Calculated properties

The Mo vacancy at the 1/2⟨111⟩ screw dislocation in Mo [Im-3m] (Burgers vector 1/2⟨111⟩, line along ⟨111⟩, one defect per 8.1 Å of line) was studied in GGA-PBEsol, where its distance from the dislocation core center to the most stable site equals 1.6 angstrom and its excess Voronoi cell volume at its preferred segregation site in the solute-free core equals 3.3 %.
Within r²SCAN, the C vacancy at the Si core of the Lomer edge dislocation in silicon carbide [No. 216] (Burgers vector 1/2⟨110⟩, line along ⟨110⟩, glide plane (001), core structure: 5/7 ring, one defect per 12.3 Å of line) (remark: the crystal between the cell's cores is strongly sheared) is found to have a separation between the most favourable binding site and the centre of the dislocation core in charge state +2 of 1.2 angstrom and an excess Voronoi volume of its most stable site in the clean dislocation core, for charge state +2 of 32.7 %.
Within r²SCAN, the Si vacancy at the perfect screw dislocation in silicon [No. 227] (Burgers vector 1/2⟨110⟩, line along ⟨110⟩, core structure: glide set, reconstructed with a double period, one defect per 15.4 Å of line) is found to have a separation between the most favourable binding site and the centre of the dislocation core in charge state 0 of 2.8 angstrom and an excess Voronoi volume of its most stable site in the clean dislocation core, for charge state 0 of 4.8 %.
Interstitial Ir at the 1/2⟨110⟩ edge dislocation in iridium [No. 225] (dislocation with b = 1/2⟨110⟩ lying along ⟨112⟩ in the (111) slip plane, defect–image distance 9.4 Å along the line) was studied in GGA-PBEsol, where its distance from the dislocation core center to the most stable site equals 1.7 angstrom and its excess Voronoi cell volume at its preferred segregation site in the solute-free core equals 5.1 %.
Within r²SCAN, the As vacancy at the Ga core of the 90° Shockley partial in GaAs [F-43m] (Burgers vector 1/6⟨112⟩, line along ⟨110⟩, glide plane (111), core structure: glide set, with the double-period reconstruction, one defect per 16.0 Å of line) is found to have a separation between the most favourable binding site and the centre of the dislocation core in charge state +1 of 0.8 angstrom and an excess Voronoi volume of its most stable site in the clean dislocation core, for charge state +1 of 2.0 %.
Within r²SCAN, the Ge vacancy at the 90° Shockley partial in germanium [No. 227] (Burgers vector 1/6⟨112⟩, line along ⟨110⟩, glide plane (111), core structure: glide set, with the double-period reconstruction, one defect per 16.1 Å of line) is found to have a separation between the most favourable binding site and the centre of the dislocation core in charge state -1 of 1.0 angstrom and an excess Voronoi volume of its most stable site in the clean dislocation core, for charge state -1 of 0.6 %.
The Al vacancy at the threading screw (c-type) dislocation in AlN [P63mc] (Burgers vector [0001], line along [0001], lowest core structure found, one defect per 10.0 Å of line) was studied in r²SCAN, where its separation between the most favourable binding site and the centre of the dislocation core in charge state +1 equals 0.5 angstrom and its excess Voronoi volume of its most stable site in the clean dislocation core, for charge state +1 equals 11.7 %.
The Ta vacancy at the 1/2⟨111⟩ screw dislocation in Ta [Im-3m] (Burgers vector 1/2⟨111⟩, line along ⟨111⟩, one defect per 8.5 Å of line) was studied in GGA-PBEsol, where its distance from the dislocation core center to the most stable site equals 2.9 angstrom and its excess Voronoi cell volume at its preferred segregation site in the solute-free core equals 0.6 %.